tetragonal MnFePt₂Ni₄ in P4̄m2, no. 115 (2 + 2 superlattice) was studied in PBEsol+DMFT, where its calculated electronic band gap equals 0.00 eV.